Calculated properties

compound	symmetry	case	theory	result
CsCl-type SiCo	Pm-3m	Li substituting for Co, 1 in 16	SevenNet-l3i5 (machine-learned potential)	substitution energy 0.33 eV
ordered Ta0.5Nb0.5W6	Cmmm, #65	-	GFN1-xTB (tight binding)	incompressibility 287 GPa